Computed values

orthorhombic Ce2Sn5 [Cmmm] by r2SCAN → magnetic moment 0.00 μB/atom
monoclinic Sc3FeSn3 [C2/m] by r2SCAN → magnetic moment 0.00 μB/atom
monoclinic Ba5Ag [C2/m] by r2SCAN → magnetic moment 0.00 μB/atom
orthorhombic MnCoAs [Pnma] by r2SCAN → magnetic moment 1.03 μB/atom
triclinic K2Pu3O8(SeO3)2 [P-1] by r²SCAN+U → magnetic moment 0.29 μB/atom
hexagonal Nb2Co12P7 [P-6] by r2SCAN → magnetic moment 0.47 μB/atom
monoclinic SrFe3(P2O7)2 [P21/c] by r²SCAN+U → magnetic moment 0.00 μB/atom
trigonal SrCrOsO6 [P312] by r2SCAN → magnetic moment 0.00 μB/atom
hexagonal AgCuF3 [P63/mmc] by r²SCAN+U → magnetic moment 0.00 μB/atom
monoclinic Ba3InP [C2/m] by r²SCAN+rVV10 → magnetic moment 0.06 μB/atom
monoclinic Rh3Pt4Cu2 [C2/m] by r2SCAN → magnetic moment 0.00 μB/atom
hexagonal Co3Ni3Ir [P63/m] by r2SCAN → magnetic moment 1.25 μB/atom
Z-phase CrNbN by r2SCAN → magnetic moment 0.00 μB/atom
cubic Rb2NpCl6 [Fm-3m] by r²SCAN+rVV10 → magnetic moment 0.33 μB/atom
monoclinic Sc8CoAu2 [C2/m] by r2SCAN → magnetic moment 0.09 μB/atom
orthorhombic VW2B4 [Immm] by r2SCAN → magnetic moment 0.00 μB/atom
rhombohedral Na6AgF12 [R-3] by r2SCAN → magnetic moment 0.26 μB/atom
Ni2MnFe3(PO4)6 [R3] by r²SCAN+U → magnetic moment 0.59 μB/atom
hexagonal U3Cu2Sb3 [P63/mmc] by r2SCAN → magnetic moment 1.11 μB/atom
Ba4ZnSn [C2/c] by r2SCAN → magnetic moment 0.16 μB/atom
monoclinic InPuCl4 [C2/c] by r²SCAN+U → magnetic moment 0.83 μB/atom
Ce3ReN6 [Cmc21] by r2SCAN → magnetic moment 0.10 μB/atom
rhombohedral W4Cr9 [R-3m] by r2SCAN → magnetic moment 0.00 μB/atom
tetragonal ScV2Pd9 [P4/mmm] by r2SCAN → magnetic moment 0.00 μB/atom